Calculated properties

* Al3Co3Li3Nb2Ta (Cc): DFT (r2SCAN) configurational energy relative to the ordered Imm2 structure containing 100% unlike pairs 168.8 meV/atom